First-principles data

* I-42d ZnGeAs2(100) on I-42d CdSnP2(100), fit 2: HSE06 hybrid DFT (remark: not checked against measurements) valence band step from CdSnP₂ to ZnGeAs₂ 0.40 eV, conduction band step from CdSnP₂ to ZnGeAs₂ 0.24 eV
* Sn(101)/monolayer WSSe (Se side down) junction: r2SCAN+rVV10 with HSE06 band edges (remark: this method failed a lab check: a barrier's change between two contacts, against spectra) n-SBH 1.105 eV, p-SBH 0.825 eV
* film of rhombohedral Ga₂O₃(011̄2) on orthorhombic MgTi₂O₅(110): r2SCAN+rVV10 work of separation (WoS) 1.51 J m-2, shortest interatomic distance across the interface 1.90 Å, interface dipole Δ 0.53 eV
* Pt on top of GaP(110): r2SCAN meta-GGA interfacial energy -0.85 J m-2
* ZrC on top of InP(100): r2SCAN with HSE06 band edges (remark: this method failed a lab check: a barrier's change between two contacts on one III–V crystal; this method failed a lab check: a barrier's change between two nitrides or other such compounds on Si or Ge) n-SBH -0.12 eV, p-SBH 1.45 eV
* film of cubic La(100) on scheelite-type SrZnF₄(001): r2SCAN+rVV10 (remark: this method failed a lab check: work of separation) work of separation (WoS) 1.99 J m-2
* In on top of GaP(100): r2SCAN meta-GGA interfacial energy 0.34 J m-2
* 1L-SnS/1L-Cu₂WS₄: r2SCAN+rVV10 with HSE06 band edges (remark: this method failed a lab check: barrier for holes) valence band step from SnS to Cu₂WS₄ -1.141 eV
* film of hexagonal Mg(101̄0) on zircon-type GdVO₄(110): r2SCAN+rVV10 (remark: this method failed a lab check: work of separation) work of separation (WoS) 0.99 J m-2
* Pd(001) on LaScO3(100) (orthorhombic perovskite structure): r2SCAN+rVV10 interfacial spacing d 1.76 Å
* Mo-terminated A15-type Mo₃Si(110)/Bi(0001) interface: r2SCAN+rVV10 interfacial cleavage energy 2.97 J m-2, wetting angle θ 0 degrees, interfacial spacing d 1.18 Å
* film of TiO₂(112) (I4₁/amd) on rock-salt HoN(100): r2SCAN+rVV10 work of separation (WoS) 0.74 J m-2, shortest interatomic distance across the interface 2.37 Å, interface dipole Δ 1.50 eV
* orthorhombic LaRh(010) contact on orthorhombic Ba₅Sb₄(100): r2SCAN+rVV10 with HSE06 band edges (remark: this method failed a lab check: a barrier's change between two metals on one substrate) n-SBH 0.43 eV, p-SBH 0.28 eV
* SrHf₀.₇₅Ge₀.₂₅O₃–AgTaO₃ heterointerface (substrate: PrScO₃(001)): a dielectric-dependent hybrid + spin-orbit coupling valence band step from AgTaO₃ to SrHf₀.₇₅Ge₀.₂₅O₃ -0.934 eV, calculated band gap of SrHf₀.₇₅Ge₀.₂₅O₃ 6.444 eV, calculated band gap of AgTaO₃ 3.173 eV
* film of SiO₂(100) (I4̄2d) on fcc Al(100): r2SCAN+rVV10 (remark: an idealized interface; this method failed its lab check) clamped-ion interfacial 1/C -1.3 m²/F, interface contribution to EOT (frozen ions) -0.5 Å
* α-B₆O(011̄2)/cubic MnS(100) junction: r2SCAN+rVV10 with HSE06 band edges valence band step from MnS to B₆O 0.34 eV, conduction band step from MnS to B₆O 0.32 eV